Calculated properties

Y-Ni-Ga compound YNi3Ga2 (P6/mmm) / DFT (r2SCAN) / rms atomic displacement of yttrium per Cartesian direction at 0 K 0.043 angstrom / rms atomic displacement of nickel per Cartesian direction at 0 K 0.042 angstrom / rms atomic displacement of gallium per Cartesian direction at 0 K 0.041 angstrom
Ag2GeHgSeTe3 (Cm) / r²SCAN+rVV10 / rms atomic displacement of silver per Cartesian direction at 0 K 0.057 angstrom / rms atomic displacement of mercury per Cartesian direction at 0 K 0.050 angstrom / rms atomic displacement of germanium per Cartesian direction at 0 K 0.045 angstrom / rms atomic displacement of tellurium per Cartesian direction at 0 K 0.044 angstrom / rms atomic displacement of selenium per Cartesian direction at 0 K 0.048 angstrom
BaGeTeO6 (P-6c2) / DFT (r2SCAN) / rms atomic displacement of barium per Cartesian direction at 0 K 0.037 angstrom / rms atomic displacement of germanium per Cartesian direction at 0 K 0.035 angstrom / rms atomic displacement of tellurium per Cartesian direction at 0 K 0.030 angstrom / rms atomic displacement of oxygen per Cartesian direction at 0 K 0.055 angstrom
BiTiRuO6 (P312) / DFT (r2SCAN) / rms atomic displacement of bismuth per Cartesian direction at 0 K 0.034 angstrom / rms atomic displacement of titanium per Cartesian direction at 0 K 0.043 angstrom / rms atomic displacement of ruthenium per Cartesian direction at 0 K 0.032 angstrom / rms atomic displacement of oxygen per Cartesian direction at 0 K 0.057 angstrom
cobalt manganese chromium sulfide CoMnCr4S8 (F-43m) / DFT (r2SCAN) / rms atomic displacement of cobalt per Cartesian direction at 0 K 0.043 angstrom / rms atomic displacement of manganese per Cartesian direction at 0 K 0.045 angstrom / rms atomic displacement of chromium per Cartesian direction at 0 K 0.041 angstrom / rms atomic displacement of sulfur per Cartesian direction at 0 K 0.048 angstrom
zirconium nitride bromide (ZrNBr) (Pmmn) / r²SCAN+rVV10 / rms atomic displacement of zirconium per Cartesian direction at 0 K 0.034 angstrom / rms atomic displacement of nitrogen per Cartesian direction at 0 K 0.052 angstrom / rms atomic displacement of bromine per Cartesian direction at 0 K 0.051 angstrom
rubidium lithium selenide RbLiSe (P4/nmm) / r²SCAN+rVV10 / rms atomic displacement of rubidium per Cartesian direction at 0 K 0.053 angstrom / rms atomic displacement of lithium per Cartesian direction at 0 K 0.093 angstrom / rms atomic displacement of selenium per Cartesian direction at 0 K 0.047 angstrom
Ba3HfV2O9 (C2) / r²SCAN+U / rms atomic displacement of barium per Cartesian direction at 0 K 0.034 angstrom / rms atomic displacement of hafnium per Cartesian direction at 0 K 0.027 angstrom / rms atomic displacement of vanadium per Cartesian direction at 0 K 0.037 angstrom / rms atomic displacement of oxygen per Cartesian direction at 0 K 0.057 angstrom
barium magnesium phosphide Ba2Mg2P3 (C2/m) / r²SCAN+rVV10 / rms atomic displacement of barium per Cartesian direction at 0 K 0.039 angstrom / rms atomic displacement of magnesium per Cartesian direction at 0 K 0.058 angstrom / rms atomic displacement of phosphorus per Cartesian direction at 0 K 0.053 angstrom
strontium dysprosium ruthenium oxide Sr2DyRuO6 (P2_1/c) / DFT (r2SCAN) / rms atomic displacement of strontium per Cartesian direction at 0 K 0.042 angstrom / rms atomic displacement of dysprosium per Cartesian direction at 0 K 0.029 angstrom / rms atomic displacement of ruthenium per Cartesian direction at 0 K 0.029 angstrom / rms atomic displacement of oxygen per Cartesian direction at 0 K 0.059 angstrom
calcium platinum oxide Ca2Pt3O8 (C2/m) / DFT (r2SCAN) / rms atomic displacement of calcium per Cartesian direction at 0 K 0.046 angstrom / rms atomic displacement of platinum per Cartesian direction at 0 K 0.026 angstrom / rms atomic displacement of oxygen per Cartesian direction at 0 K 0.053 angstrom
Gd2O4SiTe (Pbcm) / DFT (r2SCAN) / rms atomic displacement of gadolinium per Cartesian direction at 0 K 0.033 angstrom / rms atomic displacement of silicon per Cartesian direction at 0 K 0.040 angstrom / rms atomic displacement of oxygen per Cartesian direction at 0 K 0.055 angstrom / rms atomic displacement of tellurium per Cartesian direction at 0 K 0.037 angstrom